DFT results

r²SCAN+D3(BJ)-ATM gives trigonal Ba5O14V5 (space group P-3m1, no. 164) (remark: doubtful: the run may have ended in a false, metastable or unconverged electronic or spin state) a density of states within about 0.4 eV of the Fermi level of 0.262 states/eV per atom and a spin polarisation near the Fermi level of 96.65 %.